Calculated properties

Formula; Space group; Case; Functional; Remark; Result
wurtzite AlN in which Mg replaces 12.5% of the cations and 4.17% of the N sites are left vacant for charge compensation; -; stress-free, one quasi-random Al42Mg6N46 cell, uniform polarization reversal through the layered hexagonal structure; HSE06 on r2SCAN+rVV10 geometries; not checked against measurements; energy barrier for polarization reversal 148.8 meV per formula unit
bilayer with ZrSe2 below and SnSSe above, AbC CaB stacking, SnSSe layered S-Sn-Se from the bottom; -; sites lettered from the bottom, anions in capitals, strained to a common lattice; LDA; "not checked against measurements; rough, as the gap is nearly or fully closed"; "ΔE relative to AbC AbC stacking 100.24 meV per unit cell; perpendicular distance between facing atomic planes of neighbouring layers 3.513 angstrom; electrostatic potential of the top vacuum region relative to the bottom one 311.5 mV"
alpha-Al2O3; -; complex of Cu at an interstitial site and C substituting for O, charge +1, spin 1, about C1 symmetry, nucleus: Al with 5 O at 1.84 to 2.10 Å and 1 C at 1.97 Å, 1.97 Å from the atom with the most spin; HSE; the isotropic part lacks core polarization; "smallest-magnitude principal value of the ²⁷Al hyperfine tensor 10.8 MHz; principal ²⁷Al hyperfine coupling of second-largest magnitude 11.8 MHz; largest-magnitude principal value of the ²⁷Al hyperfine tensor 21.6 MHz"
monoclinic ZrO2; P21/c; Ti substituting for Zr, charge -1, spin 1/2, about C1 symmetry, nucleus: Ti with 7 O at 2.03 to 2.34 Å, part of the defect and with the most spin; PBEsol on HSE06 geometries; not checked against measurements; ⁴⁷Ti QCC 54.2 MHz
Q³ α-cristobalite SiO2(101) surface (4.9 SiOH nm⁻²); -; band of the O-H stretch of weakly hydrogen-bonded OH bonded to Si (one mode per cell) at the reacting site before the step O-HfCl3* + tBuOH → O-HfCl2(OtBu)* + HCl (earlier: HfCl4 binds at O-H and loses Cl as HCl), 1.6 nm² cell; r2SCAN+rVV10; such values missed their lab check in r2SCAN+rVV10; "wave number (harmonic) 3783 1/cm; harmonic wavenumber with deuterium substituted for hydrogen 2756 1/cm"
clean (2 × 1) Si(001) surface; -; "band of the Si-Ge stretch of GeH3 bonded to Si (mixed with the motion of the slab's own bonds; one mode per cell) at the reacting site after the step GeH4(g) → GeH3* + H* (at the two atoms of one dimer (bare Si and bare Sn)), 2.4 nm² cell"; rev-vdW-DF2; the product may have lower forms; average interatomic distance in the bonds that stretch 2.391 angstrom
amorphous 1:3:2 indium-gallium-zinc oxide; -; "Zn atom (bonded to 4 O; to 5 O without the defect; 2.74 Å from the defect) at interstitial H (charge -1; as a hydroxyl; nearest metals Ga at 2.3 Å, Zn at 2.4 Å, Zn at 2.7 Å, In at 2.8 Å and Ga at 2.8 Å)"; r²SCAN; "such values missed their lab check; a learned potential made the glass; metals trap two of the electrons, and in HSE06 such forms are almost never as stable as charge +1; includes a lasting rearrangement of the glass"; "QCC C_Q for Zn-67 19.2 MHz; EFG tensor asymmetry 0.85"
gallium nitride GaN; -; Al at an interstitial site, charge +3; r2SCAN + T-matrix; "not checked against measurements; the defect's scattering is probably a little low; a charged defect's resonance can depend on the cell's size"; ν_res, lowest resonant scattering frequency of phonons, sharp or broad, from phase shifts 3.3 THz
amorphous 3:1:1 indium-gallium-zinc oxide; -; "O atom (bonded to 1 In and 2 Ga; 2.61 Å from the defect) at interstitial H (charge +1; as a hydroxyl; nearest metals In at 2.4 Å, Zn at 2.6 Å, In at 2.6 Å, In at 2.9 Å and Ga at 3.0 Å)"; r²SCAN; "such values missed their lab check; a learned potential made the glass"; "¹⁷O quadrupole coupling constant (C_Q) 4.97 MHz; EFG tensor asymmetry 0.40"
B/RuAl(110) (Al–Ru-terminated surface); -; 1.3 B atoms/nm², most stable site; rev-vdW-DF2; -; "B local vibrational mode (LVM) frequency, lowest of three, host frozen 265 1/cm; B vib. freq. (fixed host, 2nd highest of 3 modes) 563 1/cm; highest of the three vibrational frequencies of B (host atoms fixed) 577 1/cm"
adsorbate-free rutile-type SnO2(110); -; ordered monolayer of the phosphonic acid C8H19O3P (R-PO(OH)2 → RPO3H* + H*, R = octyl, H* on a surface anion), 2.33 molecules per nm², 1 per cell; r2SCAN+rVV10 on rev-vdW-DF2 geometries; "this kind of calculation missed its lab check; sensitive to the slab's thickness; such changes were mostly too negative; protons moved, so the layer isn't quite the equation's product"; ΔWF upon coating (vacuum-level offset, band bending not included) -1.28 eV
BAs; F-43m; in shear on (111) along [1-10], other stresses relaxed; r²SCAN; -; "strain normal to the shear plane at 21% shear strain 1.2 %; strain normal to the shear plane at 24.5% shear strain 1.4 %; strain normal to the shear plane at 28% shear strain 1.5 %; strain normal to the shear plane at 31.5% shear strain 1.7 %; strain normal to the shear plane at 35% shear strain 2.0 %; strain normal to the shear plane at 38.5% shear strain 2.5 %"